compound & system & functional & remark & effective correlation energy U_eff [eV] \\
\hline
interstitial molecular O2 in amorphous In-Ga-Zn-O with In:Ga:Zn of 1:4:1 & at a site beside a void where it rests at charge 0 as a triplet O2 molecule, with O bonded to no metal, and O bonded to no metal & HSE & a learned potential made the glass; not checked against measurements, and a related check on crystals missed; one site in one model & -0.51 \\